We ran optB88-vdW on MgCu2SnSe4 in I-4 (+3% shear, axes [110] and [001]) and found that its strain-induced change in total energy is 1.152 meV/atom and its shear stress τ is 0.824 GPa.
When VPd2Au in P4/mmm (+0.75% axial strain in the [100] direction) is calculated with DFT-r2SCAN (remark: without LO-TO splitting), the top zone-centre optical mode is 272 cm^-1.
When Co3RuPd4Si4 in I-42m is calculated with DFT-HSE06, the density of states within about 0.4 eV of the Fermi energy is 0.253 states/eV per atom, the spin polarization near E_F is -45.74 % and the highest spin magnetic moment among all atomic sites is 1.723 μB.
We ran DFT-r2SCAN on GaAl2N3 in P-3m1 (6 GPa) and found that its volume per atom is 8 Å3/atom.
We ran DFT-r2SCAN on GeTiO4 in Cmmm and found that its calculated energy gap is 1.7 eV.
We ran BEEF-vdW on ordered In0.8Ga0.2P0.2As0.8 in Imm2 (-0.8% axial strain in the [010] direction) and found that its strain-induced change in total energy is 0.429 meV/atom and its tension-positive uniaxial stress is -0.583 GPa.
We ran PET-OMat-S (machine-learned potential) on MgZrIrIn in F-43m (remark: without LO-TO splitting) and found that its top zone-centre optical mode is 280 cm^-1.
When Si2CGe in Pmn21 (+2.4% uniaxial strain along [010]) is calculated with BEEF-vdW, the volume per atom is 15 Å3/atom.